Calculated properties

A neutral Hf vacancy (site 1 of 2) in Hf3PtSe8 (C2/m) (36-atom cell, from the pure elements) was studied in rVV10, where its ΔEf equals 5.85 eV.

Within HSE, a (110)-oriented surface of ordered NbW0.8Mo0.2 (P4/mmm, #123) (d_slab = 6.8 Å) is found to have an electron work function of 4.76 eV.